First-principles data

* gas-phase oxidative addition Rh(C2H4)(acac) + H2O → RhH(C2H4)(acac)(OH), acac: acetylacetonate: ωB97X-D3(BJ) (remark: a species has a lower, rearranged form) q(Rh) (Hirshfeld, product) 0.47 e
* vapor-phase conversion of RhCl(PF3) into RhHClI(PF3) via HI oxidative addition: ωB97X-D3(BJ) q(Rh) (Hirshfeld, product) 0.29 e
* gas-phase oxidative addition Rh(C2H4)Cp + HCl → RhH(C2H4)CpCl: ωB97X-D3(BJ) q(Rh) (Hirshfeld, product) 0.37 e
* gas-phase H$_{2}$O activation by Rh(CH$_{2}$CHCH$_{2}$)(CO) through oxidative addition to yield RhH(CH$_{2}$CHCH$_{2}$)(OH)(CO): ωB97X-D3(BJ) q(Rh) (Hirshfeld, product) 0.39 e
* the gas-phase oxidative addition Rh(CH2CHCH2)(CO)2 + NH3 → RhH(CH2CHCH2)(NH2)(CO)2: ωB97X-D3(BJ) (remark: a species has a lower, rearranged form) q(Rh) (Hirshfeld, product) 0.34 e
* gas-phase NH$_{3}$ activation by RhCl(CO) through oxidative addition to yield RhH(NH$_{2}$)Cl(CO): ωB97X-D3(BJ) q(Rh) (Hirshfeld, product) 0.41 e
* conversion of Rh(acac)(CO) to RhH(acac)(NH$_{2}$)(CO) by vapor-phase oxidative addition of NH$_{3}$, acac: acetylacetonate: ωB97X-D3(BJ) (remark: a species has a lower, rearranged form) q(Rh) (Hirshfeld, product) 0.43 e
* gas-phase oxidative addition Rh(hfac)(CO) + NH3 → RhH(hfac)(NH2)(CO), hfac: hexafluoroacetylacetonate: ωB97X-D3(BJ) q(Rh) (Hirshfeld, product) 0.44 e
* gas-phase oxidative addition Rh(EtCp)(CO) + HCl → RhH(EtCp)Cl(CO): ωB97X-D3(BJ) q(Rh) (Hirshfeld, product) 0.33 e
* gas-phase HI activation by Rh(CH$_{2}$CHCH$_{2}$)(CO)$_{2}$ through oxidative addition to yield RhH(CH$_{2}$CHCH$_{2}$)I(CO)$_{2}$: ωB97X-D3(BJ) (remark: the path may end in a higher isomer of the product) q(Rh) (Hirshfeld, product) 0.30 e
* gas-phase oxidative addition Rh(EtCp) + SiH4 → RhH(EtCp)(SiH3): ωB97X-D3(BJ) q(Rh) (Hirshfeld, product) 0.15 e
* gas-phase SiH$_{2}$Cl$_{2}$ activation by Rh(acac) leading to the oxidative addition product RhH(SiHCl$_{2}$)(acac), acac: acetylacetonate: ωB97X-D3(BJ) (remark: the bond is only partly broken in the product) q(Rh) (Hirshfeld, product) 0.21 e
* gas-phase SiH$_{2}$Cl$_{2}$ activation by Rh(CH$_{2}$CHCH$_{2}$)(CO)$_{2}$ through oxidative addition to yield RhH(CH$_{2}$CHCH$_{2}$)(SiHCl$_{2}$)(CO)$_{2}$: ωB97X-D3(BJ) (remark: a species has a lower, rearranged form) q(Rh) (Hirshfeld, product) 0.23 e
* the gas-phase oxidative addition Rh(EtCp) + HCl → RhH(EtCp)Cl: ωB97X-D3(BJ) q(Rh) (Hirshfeld, product) 0.31 e
* gas-phase oxidative addition RhCp + HCl → RhHCpCl: ωB97X-D3(BJ) q(Rh) (Hirshfeld, product) 0.31 e
* gas-phase oxidative addition RhCp + CH3OH → RhH(CH3O)Cp: ωB97X-D3(BJ) q(Rh) (Hirshfeld, product) 0.33 e
* gas-phase HI activation by RhH(CO)$_{3}$ through oxidative addition to yield RhH$_{2}$I(CO)$_{3}$: ωB97X-D3(BJ) (remark: the path may end in a higher isomer of the product) q(Rh) (Hirshfeld, product) 0.22 e
* gas-phase oxidative addition Rh(MeCp) + HI → RhH(MeCp)I: ωB97X-D3(BJ) q(Rh) (Hirshfeld, product) 0.26 e
* gas-phase oxidative addition Rh(EtCp)(CO) + SiH4 → RhH(EtCp)(SiH3)(CO): ωB97X-D3(BJ) q(Rh) (Hirshfeld, product) 0.24 e